DFT-PBEsol gives a defect stannite ZnGa2S4(101) slab (d_slab = 9.3 Å) a surface energy per unit area of 0.64 J/m^2.

DFT-r2SCAN gives a Fe2P-type BaCl2(10-10) slab (d_slab = 20.7 Å) a calculated minimum vertical band gap of 5.181 eV.

DFT-PBEsol predicts that PdCd3 in Pm-3m has a cell parameter a of 4.166 angstrom, a density of 10.19 g cm⁻³, an average nearest-neighbour interatomic distance of 2.946 angstrom and a min. internuclear distance of 2.946 angstrom.

DFT-PBEsol gives HfZrTi2O8 in No. 89 a volume of 10.3 Å^3/atom.

HSE06@PBE gives Cs2AgSbCl6 double perovskite in Fm-3m a calculated band-gap energy of 2.16 eV.

PBE+D3(BJ) gives Sb4SeS3I4 in No. 6 an electron effective mass m* of 0.41 m_e.

EAM (force field) predicts that a Nb(110) slab (d_slab = 14.0 Å) has a surface energy per unit area of 2.04 J/m^2. Experiment gives Nb (Im-3m) a mean surface energy of 2.1 J/m² (high temperature, printed temperature unit doubtful).

DFT-PBEsol gives O at the N position (site 4 of 5) in Ga3Al2N5 in No. 8 (20% O-doped) a cell parameter a of 10.52 angstrom, a b of 3.129 angstrom, a c-axis lattice parameter of 8.096 angstrom, a ⟨d⟩ from the doped site to its 4 NNs of 2.065 angstrom and a relative change in mean atomic volume of 4.109 %.